DFT results

At the HSE06 level, a nearest-neighbor Na$_{\mathrm{i}}$–N$_{\mathrm{O}}$ pair in quartz (silica) (space group P3$_2$21) (charge -1, spin 1/2, about C1 symmetry, nucleus: O with 2 Si at 1.59 to 1.66 Å, 1.66 Å from the atom with the most spin) (remark: this charge is never the stable one) shows a p-projected spin magnetization within the atom's PAW sphere of 0.007 electrons.
According to r2SCAN on r2SCAN+rVV10 geometries, an Al atom (in CH3Al; bonded to C, and to 2 N and Ga of the surface) of reacted AlMe3 (split into CH3Al (on Ga and N) and 2 × CH3 (on Ga)) on bare GaN(10-10) surface (adsorbate coverage of 1.01 per nm²) (remark: other products may be lower) has a ground-state q$_{Bader}$(Al) of 2.30 e, a Bader atomic charge q(Al) in the core-hole final state, hole charge counted of 2.35 e and a ΔN$_{Bader}$ of the adsorbate (core-hole state minus ground state, overestimates charge transfer) of 0.51.
At the RPBE//r2SCAN+rVV10 level, the ligand transfer F* + Hacac → acac* + HF, which hands acac to a top Al atom (originally bonded to 5 F) on (11-20) surface of α-AlF$_3$ (periodic surface cell, 1.39 nm² in area) (remark: r2SCAN+rVV10 missed its lab check on barriers; a lower path may exist; the saddle may be that of another motion) shows a ΔE‡ relative to the adsorbed state of 0.91 eV, a relative energy of the transition state, with the separated reactants as zero of -0.05 eV and a barrier for the reverse step, starting from the adsorbed products of 0.85 eV.
At the RPBE//rev-vdW-DF2 level, CO$_2$* ⟶ CO* + O* on a 3.0 nm⁻² CO-precovered, Si-terminated Mo$_3$Si(110) surface (slab area 1.35 × 10⁻¹⁴ cm² per cell) (remark: any barrier to entering the layer is left out) shows an E$_{TS}$ relative to the gas-phase reactant of 0.58 eV.
At the DD-PBE0 on HSE06 geometries level, the point defect Ta$_{\mathrm{Al}}$ in wurtzite aluminum nitride (space group P6$_3$mc) (charge -1, spin 3/2, about Cs symmetry, nucleus: N with 3 Al at 1.82 to 1.86 Å and 1 Ta at 2.08 Å, 2.08 Å from the atom with the most spin, mean of 2 alike) (remark: sensitive to the k-mesh; the sign means little, as η is near 1) shows a ¹⁴N NQCC of 0.20 MHz.
At the r2SCAN on HSE06 geometries level, a nearest-neighbor Ge$_{\mathrm{Al}}$–Ca$_{\mathrm{Al}}$ pair in corundum (alumina) (charge +1, spin 1/2, about C1 symmetry, nucleus: O with 4 Al at 1.84 to 1.98 Å, 2.8 Å from the atom with the most spin) shows a quadrupolar coupling constant χ of oxygen-17 of 1.99 MHz and a Voronoi atomic spin population ρ of 0.030 electrons.
At the optB88-vdW//rev-vdW-DF2 level, the surface step MoCl$_4$* + Si* → MoCl$_3$* + SiCl* on the Mo/Si-terminated (110) surface of tetragonal MoSi$_2$ (remark: the same calculation in rev-vdW-DF2 missed its lab check) shows an energy barrier measured from the isolated adsorbed reactants of 1.15 eV.
According to r2SCAN + defect scattering theory, a nearest-neighbor V$_{\mathrm{Al}}$–C$_{\mathrm{i}}$ pair in intermetallic Al$_5$W (space group P6$_3$22) (vacancy at the 2b Wyckoff position of Al) (remark: not checked against measurements; only the initial slope, as a whole at.% may add far less) has an isotropic average of the dilute-limit defect resistivity per at.% of 35.9 μΩ cm per at.%, an a-axis residual resistivity per atomic percent in the dilute limit of 32.3 μΩ cm per at.% and a c-axis residual resistivity per atomic percent in the dilute limit of 43.1 μΩ cm per at.%.
At the r2SCAN on HSE06 geometries level, a nearest-neighbor V$_{\mathrm{Ge}}$–As$_{\mathrm{Ge}}$ pair in diamond-cubic germanium (space group Fd-3m) (at the measured lattice, charge 0, spin 1/2, about Cs symmetry, nucleus: Ge with 4 Ge at 2.44 to 2.47 Å, 4.19 Å from the atom with the most spin, mean of 2 alike) (remark: probably depends on the cell's size; sensitive to the k-mesh) shows a Voronoi atomic spin population ρ of 0.037 electrons.
According to r²SCAN, a Si dangling bond (backed by three C) with added O near the interface of nitrided SiO2 on the polar faces of 4H-SiC (Si-face 4H-SiC(0001)/nitrided SiO$_2$ interface 1, 0.7 Å on the 4H-SiC side) (remark: one site in one model; the site was built around H, so may be tight; a lower structure may be missing; the passivant also bonds to other atoms; a nearby site is lower; a lower state of another sort isn't counted; not checked against measurements) has a binding energy with respect to atomic O (positive = exothermic binding), q = +1 → +1 of 3.33 eV.
At the r2SCAN with HSE06 band edges level, the point defect W$_{\mathrm{Zn}}$ in sphalerite (zinc sulfide) (remark: a further charge may be stable) shows a minimum stable charge state of 0.00 e.
At the HSE06 level, a nearest-neighbor Mg$_{\mathrm{C}}$–Be$_{\mathrm{C}}$ pair in diamond (carbon) (charge state 0, S = 1, approximately C_3v symmetry) (remark: such values missed their lab check; not corrected for spin contamination) shows a spin-spin contribution to the zero-field splitting D of 2484 MHz and a spin-spin ZFS parameter abs(E$_{SS}$) of 0.00 MHz.